ScPd on AlSb(001) was studied in DFT (r2SCAN), where its interfacial energy per unit area (γ_int) equals 0.39 J/m².